First-principles data

Co2AuCu3Sn6 (P312) by DFT (PBEsol) -> average DOS within approximately ±0.4 eV of the Fermi level 0.539 states/eV per atom, Voigt–Reuss–Hill shear modulus 42.81 GPa, polycrystalline Young's modulus (Hill) 113.5 GPa, elastic constant C11 150.8 GPa, elastic constant C12 96.52 GPa, elastic constant C13 72.22 GPa
InGaB2As3Sb (P1) by DFT (PBEsol) -> average DOS within approximately ±0.4 eV of the Fermi level 0.172 states/eV per atom, E_mix (ref. In2B2As3Sb and Ga2B2As3Sb, both Cm) 14.69 meV per atom
Ca3Mg2Au3 (P63/mcm) by hybrid DFT (HSE06) -> average DOS within approximately ±0.4 eV of the Fermi level 0.462 states/eV per atom
MgIn2ZnSn2 (Ibam) by DFT (r2SCAN) -> average DOS within approximately ±0.4 eV of the Fermi level 0.352 states/eV per atom
Mg3Y3Zn2Al (P31m), neutral Zn vacancy (V_Zn), 27-site supercell by DFT (PBEsol) -> average DOS within approximately ±0.4 eV of the Fermi level 0.741 states/eV per atom
Sr9In3O2 (P-3m1), Ca-for-Sr substitution (Ca_Sr) (12-fold site), on 1 of 18 sublattice sites by hybrid DFT (HSE06) -> average DOS within approximately ±0.4 eV of the Fermi level 0.574 states/eV per atom
Sc3Rh2PdGa3 (P31m), neutral antisite Sc on the Ga sublattice (Sc_Ga), 27-site supercell by hybrid DFT (HSE06) -> average DOS within approximately ±0.4 eV of the Fermi level 0.497 states/eV per atom
LaYAl2 (Fm-3m), neutral B at an interstitial site (B_i), 32-site supercell by DFT (PBEsol) -> average DOS within approximately ±0.4 eV of the Fermi level 0.536 states/eV per atom